Calculations on the surface reaction cyclo[CCHCHCHCHCH](a) → CHCHCHCHCCH(a) on the W(110) facet with r²SCAN+rVV10//rev-vdW-DF2 (remark: the same calculation in rev-vdW-DF2 missed its lab check) yield a forward barrier E$_{a}$,fwd, referenced to the adsorbed reactant of 0.62 eV.

Calculations on an Ir atom dissolved interstitially in amorphous SnO$_{2}$ (charge -1, Fermi level at the gap centre, ⟨lowest-energy site⟩ averaged over the simulation cells) with r²SCAN (remark: not checked against measurements; a learned potential made the glass; charge or spin leaves the guest in some cells) yield a heat of solution relative to bulk Ir of 2.08 eV and a solution energy with a gas-phase Ir atom as reference of -5.02 eV.

With r²SCAN, we obtain for an O atom (bonded to 2 In and 2 Ga; 1.59 Å from the defect) at an O vacancy (charge +2; the missing O was bonded to 2 In and 1 Ga; nearest metals Ga at 1.7 Å, In at 2.1 Å, In at 2.3 Å, In at 3.2 Å and Ga at 3.3 Å) in amorphous 3:1:1 indium-gallium-zinc oxide (remark: such values missed their lab check; a learned potential made the glass) an electric quadrupole coupling constant C_Q of the O-17 nucleus of -2.77 MHz and an asymmetry η$_{Q}$ of the quadrupole coupling tensor of 0.73.

Calculations on Pt migration by the interstitial mechanism in TiB2 [P6/mmm] with RPBE on r²SCAN geometries (remark: not checked against measurements) yield a migration barrier within the (001) plane of 2.27 eV, a migration barrier in all three dimensions of 3.10 eV, an energy of the true interstitial relative to the lowest-energy configuration, in which it occupies a host site of 1.81 eV and an E$_{m}$ for the direct interstitial mechanism, solute never residing on a host site of 0.46 eV.

Calculations on HCOO(ad) on a Mo(321) slab preloaded with 1.8 acac ligands per nm² (1.67 nm² cell, acac: acetylacetonate) with RPBE//rev-vdW-DF2 (remark: the same calculation in rev-vdW-DF2 missed its lab check on clean surfaces; the layer has a lower arrangement that the search missed; the clean surface's cell may differ in width) yield an adsorption energy relative to that on the clean surface (positive = destabilized) of 0.53 eV.

With RPBE, we obtain for interstitial hydrogen at the (10$\bar{1}$2) twin boundary in TaN (WC structure type) (Γ = 1/0.69 atoms/nm²) (remark: not checked against measurements) a change in Griffith work of interfacial separation per solute atom (Rice-Wang, negative if embrittling), solute kept at the site where cleavage finds it of -0.70 eV.

Calculations on the reaction B-O-H* + TiCl4 → B-O-TiCl3* + HCl (next cycle's ligand exchange; following O-H* + BCl3 → O-BCl2* + HCl and then O-BCl2* + H2O → O-BCl(OH)* + HCl and then O-BCl(OH)* + H2O → O-B(OH)2* + HCl; the grafted B is bonded to one O of the surface) on α-cristobalite SiO$_{2}$(101) with a single-silanol surface concentration of 4.9 × 10¹⁴ cm⁻² (computational cell spanning 1.63 nm^2) with r²SCAN+rVV10 (remark: charges from the smooth valence density) yield a transition-state Bader charge of the reacting oxygen atom of -1.42 e, a transition-state Bader charge of the reacting hydrogen atom of 0.50 e, a transition-state Bader charge of the reacting titanium atom of 2.15 e and a transition-state Bader charge of the reacting chlorine atom of -0.51 e.

With r²SCAN, we obtain for a Zn atom (neighbours O at 1.90, 1.91 and 1.96 Å; H at 1.71 Å; nearest metal Zn at 2.88 Å; 1.71 Å from the defect) at an O vacancy holding one H (charge -1; as H on metal; the missing O was bonded to 3 In and 2 Zn; nearest metals In at 1.8 Å, Zn at 2.1 Å, In at 2.3 Å, In at 2.8 Å and Zn at 2.9 Å) in a-InZnO (In:Zn = 1:2) (remark: such values missed their lab check; a learned potential made the glass; it may ionize in a larger cell; metals trap two of the electrons, and in HSE06 such forms are almost never as stable as charge +1) a ⁶⁷Zn NQCC (C_Q) of 14.3 MHz and an asymmetry η$_{Q}$ of the quadrupole coupling tensor of 0.55.

Calculations on H interstitial in amorphous In-Ga-Sn-O (In:Ga:Sn = 4:1:1) with DD-PBE0 (remark: a learned potential made the glass; not checked against measurements) yield a σ[ε(+1/-1)] over sites (q = -1: hydride only) of 0.26 eV.

Calculations on an N atom (bonded to H, C and N; donating an H bond to O) of intact adsorbed 1,2,4-triazole on hydroxylated (001) face of anatase-phase TiO$_{2}$ bearing 4.7 terminal OH groups per square nanometer (at a coverage of 0.78/nm²) with HSE06 ΔSCF on r²SCAN+rVV10 geometries (remark: the real surface's full reconstruction is left out) yield a N 1s core ionization energy (relative to the vacuum level of the surface with no adsorbate, calibrated using one experimental peak) of 406.98 eV.

With r²SCAN+rVV10, we obtain for the reaction SiCl4 → SiCl3* + Cl* (dissociative adsorption) on uncovered Co(0001) surface (0.84 nm² simulation cell) a TS bond length of the Si–Cl bond that is cleaved of 2.09 Å and a lower limit of the transition-state imaginary frequency of 115 cm^-1.

With PBEsol with a finer k-mesh on r²SCAN+rVV10 geometries, we obtain for a polar Pca2_1 HfO$_{2}$(001) slab between the Ti faces of two TiN(111) electrodes shorted together (8 cation planes thick, rock-salt TiN strained to fit the film, abrupt single-domain model, polarization counted from cubic fluorite, with 1/2 O removed and 1/2 N added for each outermost cation at its top interface, polarized away from the top interface) (remark: not checked against measurements; includes any change in the interface's reconstruction) an energy change from the stoichiometric interface (relative to O2 and N2 at 0 K, uncorrected) of 1.81 eV per O replaced.

Calculations on subsurface interstitial F under the Si/Ti-terminated TiSi(210) surface (axes b < c < a, the most weakly bound atom of an adsorbed layer of 5.1 F atoms/nm² (5 per cell), with the others left on the surface, most stable site 2.15 to 4.3 Å deep) with rev-vdW-DF2 yield a vertical offset of F above the highest atoms of the clean substrate of -3.38 Å, a closest fluorine–titanium contact distance of 2.04 Å, a closest fluorine–silicon contact distance of 2.11 Å, a nearest-neighbor F–F distance between this atom and the rest of the layer of 5.95 Å and a net Bader charge of F of -0.90 e.

Calculations on the band of the O-H stretch of weakly hydrogen-bonded OH bonded to Ga (one mode per cell) at the reacting site before the step O-H* + O-SiH2(NHtBu)* → (O)2SiH2* + tBuNH2 (earlier: SiH2(NHtBu)2 binds at O-H and loses NHtBu as tBuNH2) on InGaZnO$_{4}$ (amorphous, surface OH: 6.9 nm⁻²) (slab model with a cell area of 1.2 nm²) with r²SCAN+rVV10 (remark: such values missed their lab check in r2SCAN+rVV10; one small patch, and a learned potential made the glass) yield a harmonic vibrational frequency of 3817 cm^-1 and a harmonic wavenumber with deuterium substituted for hydrogen of 2778 cm^-1.

Calculations on gaseous PdH(hfac)⁻ (anion of: (hexafluoroacetylacetonato)hydridopalladium) with ωB97M-V//ωB97X-D3(BJ) yield a multiplicity of the electronic ground state of 2.

With harmonic transition-state theory on RPBE//rev-vdW-DF2, we obtain for the reaction Mo(N(CH3)2)4* → Mo(CH3NCH2)(N(CH3)2)3* + H* on Si-terminated tetragonal MoSi2(112) precovered with 4.8 H per nm² (periodic surface cell of 1.65 square nanometres) (remark: the surface itself rearranges; any barrier to entering the layer is left out; may be too fast, as any rise to the separated fragments isn't counted) a decadic logarithm of the reactive sticking coefficient at 300 °C in the absence of blocking by the layer of -19.1.

Calculations on HF adsorbed on the Co/Si termination of CoSi$_{2}$(110) with rev-vdW-DF2 (remark: this method missed its lab check) yield a ΔE$_{ads}$ (negative for stable adsorption) of -0.22 eV.

Calculations on interstitial lithium diffusion in Ti [No. 194] with optB86b-vdW on r²SCAN geometries (remark: not checked against measurements; a lower path may be missing; activation energies built on it missed their lab check) yield an energy barrier for migration parallel to [001] of 0.19 eV and an upper bound on the barrier to 3D long-range migration, E$_{m}$ of 0.35 eV.

With RPBE//rev-vdW-DF2, we obtain for the reaction (CH3)2NNH2* → CH3N(CH2)NH2* + H* on Ru(0001) precovered with 9.8 CO per nm² (1.02 nm² cell) (remark: the layer rearranges into a higher form than its reference, and a lower one may exist) a coverage-induced shift of the transition-state energy from its clean-surface value, both relative to the gas phase of 1.43 eV.

Calculations on the ligand transfer F* + SiI(CH3)3 → I* + SiF(CH3)3, which hands I to the added Al atom (originally bonded to 5 F) on α-AlF$_{3}$(01$\bar{1}$2) with an added AlF$_{3}$ monomer (in-plane supercell area: 1.92 nm2) with ωB97M-V//r²SCAN+rVV10 (remark: r2SCAN+rVV10 missed its lab check on barriers; a higher saddle may lie on the way; a lower path may exist; the barrier may be largely the molecule's release from another site; the product has a lower form) yield an overall barrier including desorption (largest rise from any state to a later one) of 1.82 eV.

With HSE06-D3(BJ)//r²SCAN+rVV10, we obtain for the etch step F2(g) → 2 F (together on a further Si), with the surface's Si-Si and Si-H parted, and Si-H formed (the first reaction of F2 near the Si-Si dimer bond of (*Si)2(*SiH)SiF) on Si(100)-(2×1) surface with every surface dimer terminated by one H per atom (in-plane supercell area: 1.18 nm2) (remark: r2SCAN+rVV10 missed its lab check on barriers; another bond may react more easily; other bonds change too; the saddle may be that of another motion) a reverse activation barrier, E$_{a}$,rev of 7.29 eV.

With HSE06, we obtain for a complex of a substitutional tungsten impurity at the hafnium site and the oxygen self-interstitial in monoclinic HfO$_{2}$ [No. 14] (charge +1, spin 1/2, about C1 symmetry, nucleus: W with 7 O at 1.87 to 2.29 Å, part of the defect, 3.72 Å from the atom with the most spin) (remark: transition-metal guests' couplings missed their lab check; this charge is never the stable one; the PAW potential made test molecules' isotropic parts too large; the isotropic part lacks core polarization; in a test radical the isotropic part was over 25% off the all-electron value) a ¹⁸³W hyperfine tensor principal value of smallest magnitude of -0.57 MHz, a ¹⁸³W hyperfine tensor principal value of intermediate magnitude of -0.70 MHz and a largest-magnitude principal value of the ¹⁸³W hyperfine tensor of -0.96 MHz.

With RPBE on r²SCAN geometries, we obtain for niobium diffusion by exchange with a vacancy in RuSi [No. 221] (Si-site substitutional–vacancy pair, vacancy also on the Si site) (remark: not checked against measurements; activation energies built on it missed their lab check) a migration barrier in all three dimensions of 3.74 eV and a highest saddle-point energy for solute jumps, relative to the most stable solute–vacancy pair of 3.74 eV.

With vdW-DF2, we obtain for NH2 adsorbed on bare Au(111) (coverage 0.86 per nm², intact) (remark: the same calculation in r2SCAN+rVV10 missed its lab check; may include a relaxation of the slab itself; the real surface's reconstruction is left out) a binding energy to the surface (negative if bound) of -1.71 eV.